[r²SCAN] amorphous-phase In₂O₃, O atom (bonded to 4 In; 3.37 Å from the defect) at an O vacancy holding one H (charge +1; as H on metal; the missing O was bonded to 3 In; nearest metals In at 2.2 Å, In at 2.2 Å, In at 2.3 Å, In at 3.8 Å and In at 3.8 Å) (remark: such values missed their lab check; a learned potential made the glass): quadrupole coupling C_Q of ¹⁷O = 2.13 MHz, field-gradient asymmetry η = 0.57
[LAK on r²SCAN geometries] amorphous InGaZnO4, O atom (bonded to 2 In, 1 Ga and 1 Zn; 3.20 Å from the defect) at an O vacancy holding one H (charge -1; as H on metal; the missing O was bonded to 2 In and 1 Zn; nearest metals In at 1.9 Å, Zn at 2.2 Å, In at 2.2 Å, Ga at 3.3 Å and Ga at 3.6 Å) (remark: such values missed their lab check; a learned potential made the glass; it may ionize in a larger cell; metals trap two of the electrons, and in HSE06 such forms are almost never as stable as charge +1; includes a lasting rearrangement of the glass): quadrupole coupling C_Q of ¹⁷O = 2.81 MHz
[r²SCAN] amorphous In-Ga-Zn-O (In:Ga:Zn = 4:2:3), O atom (bonded to 1 In, 1 Ga and 2 Zn; 3.81 Å from the defect) at interstitial H (charge -1; as a hydroxyl; nearest metals Zn at 2.3 Å, Zn at 2.5 Å, Zn at 2.7 Å, In at 2.7 Å and In at 2.8 Å) (remark: such values missed their lab check; a learned potential made the glass; it may ionize in a larger cell; metals trap two of the electrons, and in HSE06 such forms are almost never as stable as charge +1): quadrupole coupling C_Q of ¹⁷O = -1.82 MHz, field-gradient asymmetry η = 0.68
[r²SCAN] amorphous In-Ga-Zn-O (In:Ga:Zn = 4:1:1), O atom (bonded to 2 In, 1 Ga and 1 Zn; 2.70 Å from the defect) at interstitial H (charge +1; as a hydroxyl; nearest metals Zn at 2.4 Å, In at 2.5 Å, In at 2.6 Å, In at 2.7 Å and In at 2.7 Å) (remark: such values missed their lab check; a learned potential made the glass): quadrupole coupling C_Q of ¹⁷O = -2.23 MHz, field-gradient asymmetry η = 0.22
[LAK on r²SCAN geometries] amorphous indium-zinc oxide (1:2 In:Zn), O atom (bonded to 1 In and 3 Zn; 3.42 Å from the defect) at an O vacancy holding two H (charge 0; as two H on metals; the missing O was bonded to 4 In; nearest metals In at 2.3 Å, In at 2.6 Å, In at 2.6 Å, In at 2.8 Å and Zn at 3.0 Å) (remark: such values missed their lab check; a learned potential made the glass): quadrupole coupling C_Q of ¹⁷O = 1.64 MHz
[HSE06 on r²SCAN geometries] amorphous-phase Ga₂O₃, O atom (bonded to 3 Ga; 3.95 Å from the defect) (the lower in coupling of 2 such) at an O vacancy holding one H (charge +1; as H on metal; the missing O was bonded to 4 Ga; nearest metals Ga at 1.8 Å, Ga at 2.1 Å, Ga at 2.2 Å, Ga at 2.3 Å and Ga at 3.4 Å) (remark: such values missed their lab check; a learned potential made the glass): quadrupole coupling C_Q of ¹⁷O = 6.16 MHz
[HSE06 on r²SCAN geometries] amorphous In-Ga-Zn oxide (In:Ga:Zn = 1:4:1), O atom (bonded to 2 Ga and 1 Zn; 3.46 Å from the defect) at an O vacancy holding two H (charge 0; as two H on metals; the missing O was bonded to 3 Ga; nearest metals Ga at 1.8 Å, Ga at 2.0 Å, Ga at 2.4 Å, Ga at 2.8 Å and Zn at 3.2 Å) (remark: such values missed their lab check; a learned potential made the glass): quadrupole coupling C_Q of ¹⁷O = 5.18 MHz
[r²SCAN] amorphous In-Ga-Zn-O (In:Ga:Zn = 2:1:3), O atom (bonded to 1 In and 2 Zn; 2.77 Å from the defect) at interstitial H (charge -1; as H on metal; nearest metals Zn at 1.7 Å, In at 2.0 Å, Zn at 3.0 Å, In at 3.0 Å and Zn at 3.5 Å) (remark: such values missed their lab check; a learned potential made the glass; usually not the lowest form at this charge): quadrupole coupling C_Q of ¹⁷O = 5.43 MHz, field-gradient asymmetry η = 0.63
[LAK on r²SCAN geometries] amorphous In-Ga-Zn-O (In:Ga:Zn = 3:1:1), O atom (bonded to 3 In and 1 Ga; 3.09 Å from the defect) at an O vacancy (charge 0; the missing O was bonded to 2 In and 2 Zn; nearest metals In at 1.7 Å, Zn at 2.1 Å, In at 2.2 Å, Zn at 2.6 Å and Ga at 3.2 Å) (remark: such values missed their lab check; a learned potential made the glass): quadrupole coupling C_Q of ¹⁷O = 1.98 MHz
[LAK on r²SCAN geometries] amorphous In-Ga-Zn oxide (In:Ga:Zn = 1:1:2), O atom (bonded to 2 In and 2 Zn; 2.80 Å from the defect) at an O vacancy holding one H (charge +1; as H on metal; the missing O was bonded to 1 In and 3 Zn; nearest metals Zn at 1.8 Å, In at 2.1 Å, Zn at 2.3 Å, Zn at 2.5 Å and Zn at 3.6 Å) (remark: such values missed their lab check; a learned potential made the glass): quadrupole coupling C_Q of ¹⁷O = -3.25 MHz
[LAK on r²SCAN geometries] amorphous In-Ga oxide (In:Ga = 3:1), O atom (of a hydroxyl; neighbours Ga at 1.91 Å (which has 5 O), Ga at 1.95 Å (5 O); H at 0.978 Å; 0.98 Å from the defect) at interstitial H (charge +1; as a hydroxyl; nearest metals Ga at 2.4 Å, In at 2.5 Å, Ga at 2.5 Å, In at 2.6 Å and In at 3.3 Å) (remark: such values missed their lab check; a learned potential made the glass; the sign means little, as η is near 1): quadrupole coupling C_Q of ¹⁷O = 6.49 MHz, field-gradient asymmetry η = 0.91
[r²SCAN] amorphous In-Ga-Zn oxide (In:Ga:Zn = 2:1:1), O atom (bonded to 1 Ga and 2 Zn at 1.84 to 1.99 Å), defect-free, quenched sample 6 (remark: such values missed their lab check; a learned potential made the glass): quadrupole coupling C_Q of ¹⁷O = 3.98 MHz, field-gradient asymmetry η = 0.59
[HSE06 on r²SCAN geometries] amorphous In-Ga-Zn-O (In:Ga:Zn = 5:1:3), O atom (bonded to 2 In and 1 Ga at 1.85 to 2.12 Å), sample 4, generated by quenching, no defect introduced (remark: such values missed their lab check; a learned potential made the glass): quadrupole coupling C_Q of ¹⁷O = 6.28 MHz
[HSE06 on r²SCAN geometries] amorphous In-Ga-Zn-O (In:Ga:Zn = 3:1:2), O atom (bonded to 1 In, 2 Ga and 1 Zn; to 2 In and 2 Zn without the defect; 2.40 Å from the defect) at interstitial H (charge -1; as H on metal; nearest metals Zn at 1.8 Å, In at 1.9 Å, Zn at 2.5 Å, In at 2.7 Å and Ga at 3.3 Å) (remark: such values missed their lab check; a learned potential made the glass; usually not the lowest form at this charge; includes a lasting rearrangement of the glass; the sign means little, as η is near 1): quadrupole coupling C_Q of ¹⁷O = -1.69 MHz
[r²SCAN] amorphous In-Zn oxide (In:Zn = 1:5), O atom (bonded to 1 In and 3 Zn; 2.81 Å from the defect) (the lower in coupling of 2 such) at an O vacancy holding one H (charge -1; as H on metal; the missing O was bonded to 1 In and 3 Zn; nearest metals Zn at 1.8 Å, Zn at 2.2 Å, In at 2.3 Å, Zn at 2.5 Å and Zn at 3.1 Å) (remark: such values missed their lab check; a learned potential made the glass; it may ionize in a larger cell; metals trap two of the electrons, and in HSE06 such forms are almost never as stable as charge +1; the sign means little, as η is near 1): quadrupole coupling C_Q of ¹⁷O = -3.26 MHz, field-gradient asymmetry η = 0.94
[r²SCAN] amorphous indium-zinc oxide (1:3 In:Zn), O atom (bonded to 2 In and 2 Zn at 1.93 to 2.24 Å), sample 3, generated by quenching, no defect introduced (remark: such values missed their lab check; a learned potential made the glass): quadrupole coupling C_Q of ¹⁷O = 1.57 MHz, field-gradient asymmetry η = 0.61